## tetragonal Mo<sub>5</sub>Ti<sub>2</sub>Ta (I4/mmm)
r²SCAN+SOC results
energy of formation: -0.10 eV/atom

## tetragonal GaNa<sub>4</sub>I<sub>5</sub> (I4/m)
RS-DDH+SOC results
calculated band gap: 4.08 eV

## tetragonal ordered Hf<sub>0.5</sub>Ti<sub>0.5</sub>O<sub>2</sub> (P-42<sub>1</sub>m)
DD-RSH-CAM results
calculated band gap: 5.09 eV
experimental value: Hf0.5Ti0.5O2 (orthorhombic, Pbcn): optical gap = 3.42 eV (film, annealed, indirect allowed transition, XPS Hf:Ti 0.38:0.62, optical absorption)

## hexagonal GaHf<sub>2</sub>N (P6<sub>3</sub>/mmc)
DFT (r2SCAN) results
phonon-limited resistivity at 300 K: 22.5 μΩ cm

## Hg4AsP7 (P1)
DFT (r2SCAN) results
static permittivity: 16.3

## orthorhombic V<sub>2</sub>BC (Amm2)
PET-MAD-S 1.6 (machine-learned potential) results
volume: 8.5 Å³/atom

## monoclinic ordered Ga<sub>1.5</sub>Al<sub>0.5</sub>NAs (Cm)
PET-OMAD-S (machine-learned potential) results
remark: without LO-TO splitting
top optical phonon: 533 cm-1

## tetragonal AlBa<sub>2</sub>O<sub>3</sub>Cl (P4/nmm)
sX-LDA results
calculated band gap: 4.43 eV